Computed values

[DFT-PBEsol] In2Al2N3As (space group C2): volume = 15.1 Å³ per atom
[r2SCAN+rVV10] Hf2TaReS4Se4 (space group C2/m): N(E) within ~0.4 eV of E_F = 0.466 states/eV per atom